[PBEsol on HSE06 geometries] sapphire (Al2O3), defect pair of a Ge-on-Al substitution and a Zr-on-Al substitution (Ge_{Al}–Zr_{Al}), charge +1, spin 1/2, about C3 symmetry, nucleus: Zr with 6 O at 2.04 to 2.08 Å, part of the defect, 2.74 Å from the atom with the most spin (remark: this charge is never the stable one; the isotropic part is numerically unsure by about 3 MHz; the isotropic part lacks core polarization): isotropic component of the ⁹¹Zr hyperfine tensor = 10.7 MHz
[hybrid DFT (HSE06)] wurtzite AlN (space group P63mc), defect pair of an Y-on-Al substitution and a Zr-on-Al substitution (Y_{Al}–Zr_{Al}), charge 0, spin 1/2, about Cs symmetry, nucleus: Zr with 5 N at 2.05 to 2.72 Å, part of the defect and with the most spin (remark: hardly checked against measurements for such a metal; much of the isotropic part may be the PAW potential's error; the isotropic part is numerically unsure by about 3 MHz; the orbital term is left out, and may be large; the isotropic part lacks core polarization): isotropic component of the ⁹¹Zr hyperfine tensor = 60.5 MHz
[DD-PBE0 on HSE06 geometries] m-O2Zr, defect pair of a Si-on-Zr substitution and interstitial H (Si_{Zr}–H_{i}), charge 0, spin 1/2, about C1 symmetry, nucleus: Zr with 7 O at 2.04 to 2.27 Å, 3.37 Å from the atom with the most spin (remark: this charge is never the stable one; the isotropic part is numerically unsure by about 3 MHz; the isotropic part lacks core polarization): isotropic component of the ⁹¹Zr hyperfine tensor = -6.86 MHz
[PBEsol on HSE06 geometries] ordered Hf0.5Zr0.5O2 (space group Pc), defect pair of a C-on-O substitution and a Si-on-Hf substitution (C_{O}–Si_{Hf}), polar orthorhombic phase, Hf and Zr in alternate (001) planes, charge -1, spin 1/2, on the O site with 2 Hf and 2 Zr at a mean 2.19 Å, about C1 symmetry, nucleus: Zr with 6 O at 2.04 to 2.28 Å and 1 C at 2.33 Å, 2.33 Å from the atom with the most spin (remark: this charge is never the stable one; the isotropic part is numerically unsure by about 3 MHz; the isotropic part lacks core polarization): isotropic component of the ⁹¹Zr hyperfine tensor = -25.4 MHz
[PBEsol on HSE06 geometries] monoclinic HfO2 (space group P21/c), defect pair of a Zr-on-Hf substitution and interstitial O (Zr_{Hf}–O_{i}), charge +1, spin 1/2, about C1 symmetry, nucleus: Zr with 8 O at 2.10 to 2.29 Å, part of the defect, 2.18 Å from the atom with the most spin (remark: this charge is never the stable one; the isotropic part is numerically unsure by about 3 MHz; the isotropic part lacks core polarization): isotropic component of the ⁹¹Zr hyperfine tensor = 7.31 MHz
[DD-PBE0 on HSE06 geometries] zircon-type O4SiZr, Y-on-Zr substitution (Y_{Zr}), charge +1, spin 1, about C1 symmetry, nucleus: Zr with 8 O at 2.06 to 2.31 Å, 7.08 Å from the atom with the most spin (remark: the isotropic part is numerically unsure by about 3 MHz; the isotropic part lacks core polarization): isotropic component of the ⁹¹Zr hyperfine tensor = 5.43 MHz
[DD-PBE0 on HSE06 geometries] alpha-quartz O2Si, defect pair of a F-on-O substitution and a Zr-on-Si substitution (F_{O}–Zr_{Si}), charge 0, spin 1/2, about C1 symmetry, nucleus: Zr with 3 O at 1.92 to 1.95 Å and 1 F at 2.24 Å, part of the defect and with the most spin (remark: hardly checked against measurements for such a metal; this charge is never the stable one; much of the isotropic part may be the PAW potential's error; the isotropic part is numerically unsure by about 3 MHz; the orbital term is left out, and may be large; the isotropic part lacks core polarization): isotropic component of the ⁹¹Zr hyperfine tensor = -335 MHz
[DD-PBE0 on HSE06 geometries] hexagonal La2O3, defect pair of a N-on-O substitution and a Zr-on-La substitution (N_{O}–Zr_{La}), charge +1, spin 1/2, on the O site with 6 La at a mean 2.73 Å, about C1 symmetry, nucleus: Zr with 5 O at 2.05 to 2.22 Å and 1 N at 2.34 Å, part of the defect, 2.34 Å from the atom with the most spin (remark: this charge is never the stable one; the isotropic part is numerically unsure by about 3 MHz; the isotropic part lacks core polarization): isotropic component of the ⁹¹Zr hyperfine tensor = 8.42 MHz